Calculated properties

Task: estimate the DFT (PBEsol) result for substitutional Ar (Ir site) at the 1/2⟨110⟩ dislocation of 60° character in Ir [Fm$\bar{3}$m] (b = 1/2⟨110⟩, ξ ∥ ⟨110⟩, (111) glide plane, defect repeated periodically every 8.1 Å along the line).
Answer: shortest bond length of Ar at the dislocation core 2.65 angstrom, Loewdin partial charge of the argon atom at the dislocation core 0.25 e, distance of the lowest-energy site from the dislocation core centre 4.2 angstrom and excess Voronoi volume of its most stable site in the clean dislocation core 8.2 %